V2S5 (Cmmm) by WC => mean density of states in a window of roughly ±0.2 eV centred on EF 0.525 states/eV per atom, spin polarization ratio near the Fermi energy 16.90 %, maximum local spin moment 0.562 μB
Na4MgTe2Cl2 (I4/mmm), -0.75% strain applied along the [110] axis by PBE => atomic volume 26.3 Å^3/atom
Hf3S4Se2, 2D slab, biaxially strained in plane by -1.5% by r2SCAN (remark: doubtful) => electron effective mass 0.40 m0
CoFe2Ni (P4mm) by PBEsol (remark: doubtful: it includes the strain energy of another functional's geometry) => formation energy 0.05 eV atom⁻¹
ordered Ba0.25Sr0.75F2 (Pm-3m) by LDA => electron effective mass 0.51 m0
ordered MgS0.8Te0.2 (R-3m) by LAK (remark: doubtful: it includes the strain energy of another functional's geometry) => formation energy -1.40 eV atom⁻¹
Mg2ZnO3 (P-3m1), -2.4% biaxial strain in the (0001) plane, other dimensions held by HSE06@PBE => calculated band gap Eg 5.32 eV
Sn5MgO6 (P4mm), +1.6% equibiaxial strain in (001) by r²SCAN+D3(BJ) => atomic volume 17.6 Å^3/atom
Ag2CuIn (P3m1), pressurized to 4 GPa by LDA => mean density of states in a window of roughly ±0.4 eV centred on EF 0.299 states/eV per atom
In2GaP3 (Cc) by r2SCAN (remark: doubtful: it includes the strain energy of another functional's geometry) => E − E(Imm2 ordering) -3.218 meV/atom
CoCu (P63/mmc) by PBEsol => lowest zone-center optical phonon frequency (negative if imaginary) 90.88 1/cm
VSnS4 (P3m1), +1% (0001) biaxial strain, out-of-plane dimension fixed by PBE+D3(BJ) => mean nearest-neighbour distance 2.478 angstrom, shortest V–neighbor distance in the first coordination shell 2.414 angstrom, d_max from V to its first coordination shell 2.419 angstrom